Computed values

Formula  Space group  Method  Volume per atom [Å³/atom]
SrNi2Ge2  I4/mmm  GGA-PBEsol  17.3